We ran r2SCAN on La3Pt4P2 (space group C2/m) and found that its nearest neighbours (Pt–P) is 2.38 Å and its nearest neighbours (La–Pt) is 3.13 Å.
We ran r2SCAN on ZnRh₂Ti (space group P4/mmm, No. 123) and found that its colour CIELAB (L*) is 80, its colour CIELAB (a*) is 0.00, its colour CIELAB (b*) is -5 and its colour CIELAB (C*) is 5.
When SnPbLi₂SeS₃ (space group Cm, No. 8) is calculated with r2SCAN, the formation energy is -0.93 eV per atom.
We ran r2SCAN on Zn₃Co₂La₃ (space group Cmcm, No. 63) and found that its formation energy is -0.16 eV per atom.
When Zn₂IrNb (space group Pmmn, No. 59) is calculated with r2SCAN, the nearest neighbours (Zn–Zn) is 2.55 Å and the nearest neighbours (Nb–Ir) is 2.58 Å.
We ran r²SCAN+U shifted to the HSE06 gap on Cr₂AlBaO₈ (space group P1, No. 1) and found that its refractive index at long wavelengths is 2.29, its electronic permittivity is 5.23, its refractive index at 589 nm is 1.56, its birefringence at long wavelengths is 0.414, its birefringence at 589 nm is 1.469 and its onset of direct absorption at 1 per μm is 1.58 eV.
When CuTl₂KCl₅ (space group I4cm, No. 108) is calculated with r²SCAN+U+rVV10, the nearest neighbours (Cu–Cl) is 2.22 Å, the nearest neighbours (Tl–Cl) is 3.05 Å and the nearest neighbours (K–Cl) is 3.35 Å.
We ran r2SCAN on Cr₂TbSi₂ (space group I4/mmm, No. 139) and found that its absorption of a small sphere in water (400 to 700 nm) is 12 μm²/μm³ and its absorption of a small sphere in water (700 to 1350 nm) is 5.1 μm²/μm³.
We ran r²SCAN+rVV10 on Bi₂Y₃S (space group P-3m1, No. 164) and found that its bulk modulus is 70 GPa.
When NbCoNiB2 (space group I-4m2) is calculated with r2SCAN, the net magnetic moment is 0.00 μB per atom.
When SnRb₄SiSe₆ (space group P1, No. 1) is calculated with r²SCAN+rVV10, the electrons per atom (filled shells, Se 4p) is 4.8 and the band centre from the valence band top (filled shells, Se 4p) is -1.38 eV.
We ran r2SCAN on ordered Rb₀.₈₇₅Na₀.₁₂₅Si (space group Pa-3, No. 205) and found that its mean Bader basin volume (Rb) is 32.6 Å³, its mean Bader basin volume (Na) is 10.3 Å³ and its mean Bader basin volume (Si) is 39.6 Å³.
We ran r²SCAN+U on Na3Ce3CrO8 (space group R-3m) and found that its nearest neighbours (Cr–O) is 2.08 Å, its nearest neighbours (Ce–O) is 2.33 Å and its nearest neighbours (Na–O) is 2.49 Å.
We ran r2SCAN on Cu3AsS4 (space group Pmn21) and found that its electrons per atom (filled shells, Cu 3d) is 9.7, its band centre from the valence band top (filled shells, Cu 3d) is -2.37 eV, its electrons per atom (filled shells, As 4s) is 1.5, its band centre from the valence band top (filled shells, As 4s) is -13.50 eV, its electrons per atom (filled shells, As 4p) is 2.7 and its electrons per atom (filled shells, S 3p) is 4.7.
When Pt₄MgSc₂Y (space group R-3m, No. 166) is calculated with r2SCAN (remark: metallic, and in good metals electrons carry most of the heat), the bulk over shear modulus is 3.30, the longitudinal sound speed is 3.80 km/s, the transverse sound speed is 1.77 km/s, the mean sound speed is 1.99 km/s, the Debye temperature is 225 K and the minimum lattice thermal conductivity is 0.59 W/(m K).
When CsIOF₄ (space group Pnma, No. 62) is calculated with r2SCAN, the energy above hull is 0.0 meV/atom, the cohesive energy is 3.09 eV/atom, the density is 4.06 g/cm³ and the formation energy with spin-orbit coupling is -1.892 eV/atom.